Rb₂TlKH₄ (No. 65)
functional: WC
me*: 0.52 m_e

CrSnO₂ (No. 194), (11-20) in-plane biaxial strain of +0.75%
functional: HISS
calculated Eg: 0.0 eV

Bi4P2S3 (P-3m1), on the lattice of Bi4As2S3
functional: DFT-LDA
remark: without LO-TO splitting
top zone-centre optical mode: 260 1/cm

B₂NP (No. 115), -1% uniaxial strain parallel to [001]
functional: HSE03
calculated smallest direct gap: 1.113 eV

NiRh₂Ga₃ (No. 123)
functional: DFT-LDA
density of electronic states g(E) within roughly 0.2 eV on either side of the Fermi level: 0.486 states/eV per atom

Au2AgZn (R-3m)
functional: BLYP
product of resistivity and electron mean free path in the ab plane: 9.468 10⁻¹⁶ Ω m²
c-axis resistivity scaling figure of merit (ρ0λ): 9.358 10⁻¹⁶ Ω m²

D019 Fe₃Ga, (10-10) in-plane biaxial strain of +1.6%
functional: r2SCAN meta-GGA
magnetic moment per atom: 1.9 Bohr magnetons per atom

Nb₃Te₂ (No. 139), +2% (001) biaxial strain, out-of-plane dimension fixed
functional: HSE06+D3(BJ)
remark: doubtful
strain energy per atom: 18.12 meV atom⁻¹

ScPbIO6 (P312)
functional: r2SCAN meta-GGA
me*: 0.75 m_e

Te (No. 76)
functional: PET-MAD-S 1.6+D3(BJ) (machine-learned potential)
lowest Γ-point phonon frequency excluding acoustic modes (imaginary reported as negative): 21.02 1/cm

4H-SnS₂, +3.6% [0001]/[1-100] shear strain
functional: DFT-LDA
lowest Γ-point phonon frequency excluding acoustic modes (imaginary reported as negative): 28.87 1/cm

CuAu-I Ga₀.₅Al₀.₅As, at a pressure of 4 GPa
functional: PET-MAD-S 1.6 (machine-learned potential)
average volume per atom: 22 A^3/atom

Cu2InGaTe2Se2 (Fmm2)
functional: r2SCAN+rVV10
E_f: -0.4 eV per atom

MgSi (No. 63)
functional: HSE12s+SOC
density of electronic states g(E) within roughly 0.2 eV on either side of the Fermi level: 0.319 states/eV per atom
average electron speed at the Fermi level: 7.909 10⁵ m/s

ScRuCo₂C (No. 123), (001) in-plane biaxial strain of -2%
functional: DFT (PBEsol)
density of electronic states g(E) within roughly 0.2 eV on either side of the Fermi level: 0.468 states/eV per atom
near-EF spin polarization: -17.38 %
maximum atom-resolved spin moment: 0.466 μB
strain energy per atom: 15.52 meV atom⁻¹
average in-plane stress (σxx + σyy)/2 (tensile > 0): -11.12 GPa

AlZr (No. 164)
functional: DFT (PBEsol)
phonon resistivity ρph parallel to c at room temperature: 122.5 μΩ cm
electronic mean free path ℓ at room temperature: 2.822 nm
expt.: AlZr (Cmcm): resistivity = 105 μΩ cm (293 K)